Calculated properties

The complex formed by Ga incorporated on the Zr sublattice and Ta incorporated on the Zr sublattice in monoclinic ZrO2 [P21/c] (charge -1, spin 1/2, about C1 symmetry, nucleus: Zr with 7 O at 2.04 to 2.28 Å, 3.42 Å from the atom with the most spin) was studied in PBEsol on HSE06 geometries (remark: hardly checked against measurements for such a metal; the isotropic part lacks core polarization), where its ⁹¹Zr dipolar hyperfine term T (A∥ = a_iso + 2T) equals 0.61 MHz.